Simulation summary

corundum (alumina), Ni$_\text{i}$ defect, in its lowest form at each charge
functional: HSE06 hybrid DFT
remark: the supercell may bias an open shell's anisotropy; not checked against measurements
lowest principal value of the elastic dipole (positive if it expands the crystal) (charge +2, Fermi level at the valence band top): 7.6 eV
middle principal value of the elastic dipole (positive if it expands the crystal) (charge +2, Fermi level at the valence band top): 7.6 eV
highest principal value of the elastic dipole (positive if it expands the crystal) (charge +2, Fermi level at the valence band top): 37.3 eV

zinc-blende SiGe (F-43m), vacancy of Si, an ordered alloy, in its lowest form at each charge
functional: HSE06 hybrid DFT
remark: not checked against measurements
lowest principal value of the elastic dipole (positive if it expands the crystal) (charge +1, Fermi level at the valence band top): -5.6 eV
middle principal value of the elastic dipole (positive if it expands the crystal) (charge +1, Fermi level at the valence band top): -5.5 eV
highest principal value of the elastic dipole (positive if it expands the crystal) (charge +1, Fermi level at the valence band top): 0.4 eV